amorphous HfO<sub>2</sub> surface at a coverage of 6.7 OH per nm², surface Hf atom (bonded to 6 O, and to N of the adsorbate; 3.0 Å below the adsorbate-free surface's top heavy atom) beside intact adsorbed aniline, adsorbed at an areal density of 0.84/nm² | r2SCAN on r2SCAN+rVV10 geometries (remark: one small patch, and a learned potential made the glass) | Bader charge on Hf in the ground state 2.65 e | final-state Bader charge of Hf, including the core-hole charge 2.78 e